## Ti(NMe2)4 adsorbed on Ge(100)-(2×1), with one Cl on each dimer atom, associative (non-dissociative) adsorption at 0.78 nm⁻²
RPBE-D3//r2SCAN+rVV10 results
remark: not checked against measurements; the gap nearly closes, so it's sensitive to the cell and method; at best metastable, as a reacted form is lower in r2SCAN+rVV10
adsorption energy E_ads (negative = exothermic): -0.58 eV

## PF₃(ads) on Ru(0001)
r2SCAN+rVV10//rev-vdW-DF2 results
remark: the same calculation in rev-vdW-DF2 missed its lab check
E_ads (negative if bound): -2.24 eV
formation energy relative to HF(g), PH₃(g) and H₂(g): -3.64 eV

## iPrOH adsorbed on bare RuO2(110), associative (non-dissociative) adsorption at 0.85 nm⁻²
vdW-DF2 results
remark: the same calculation in r2SCAN+rVV10 missed its lab check
adsorption energy E_ads (negative = exothermic): -1.49 eV

## SiMe(OMe)3 adsorbed on bare Cu(111), coverage 1.14 per nm², intact
vdW-DF2 results
remark: the same calculation in r2SCAN+rVV10 missed its lab check
adsorption energy E_ads (negative = exothermic): -0.57 eV

## acetone adsorbed on hydroxylated monoclinic HfO2(-111), with 2.3 terminal OH and 2.3 bridging OH per nm², coverage 0.76 per nm², intact
HSE06-D3//r2SCAN+rVV10 results
remark: not checked against measurements; a bond of the surface opens
adsorption energy E_ads (negative = exothermic): -1.30 eV

## H₂O on hydroxylated wurtzite ZnO(0001) (5.6 bridging OH/nm²), associative (non-dissociative) adsorption at 0.92 nm⁻²
rev-vdW-DF2//r2SCAN+rVV10 results
remark: not checked against measurements; the slab has an unscreened polarization field; a bond of the surface opens
adsorption energy E_ads (negative = exothermic): -1.10 eV

## phenol adsorbed on hydroxylated α-Al2O3(0001), with 15.3 bridging OH per nm², associative (non-dissociative) adsorption at 0.73 nm⁻²
r2SCAN+rVV10 results
remark: not checked against measurements
adsorption energy E_ads (negative = exothermic): -0.94 eV

## AlH(N(CH₃)₂)2 on a NiAl(110) surface with Al and Ni atoms in its terminating layer
optB88-vdW//rev-vdW-DF2 results
remark: the same calculation in rev-vdW-DF2 missed its lab check
E_ads (negative if bound): -2.65 eV
formation energy relative to Al(s), CH₄(g), NH₃(g) and H₂(g): 0.73 eV

## Hf(OMe)4 adsorbed on bare Cu2O(111), associative (non-dissociative) adsorption at 0.81 nm⁻²
ωB97M-V//r2SCAN+rVV10 results
remark: not checked against measurements; counts from the monomer, though the vapour can be largely dimers
adsorption energy E_ads (negative = exothermic): -3.82 eV

## MoOCl₄ adsorbed on the Si-terminated (112) surface of tetragonal MoSi₂ precovered with Si at 16.9 nm⁻², 1.24 nm² surface supercell
r2SCAN+rVV10//rev-vdW-DF2 results
remark: the same calculation in rev-vdW-DF2 missed its lab check on clean surfaces; the surface itself rearranges; the layer rearranges into a lower form than its reference; the layer has a lower arrangement that the search missed
E_ads (negative if bound): -3.10 eV

## CO on θ-TaN(0001), clean Ta-terminated slab, associative (non-dissociative) adsorption at 1.12 nm⁻²
vdW-DF2 results
remark: the same calculation in r2SCAN+rVV10 missed its lab check; the surface is metastable, as it has a lower form
adsorption energy E_ads (negative = exothermic): -2.14 eV

## acetic acid adsorbed on bare α-quartz SiO2(0001), closed by siloxane bridges, associative (non-dissociative) adsorption at 0.70 nm⁻²
CCSD(T)-corrected RPA+rSE//r2SCAN+rVV10 results
remark: not checked against measurements
adsorption energy E_ads (negative = exothermic): -0.32 eV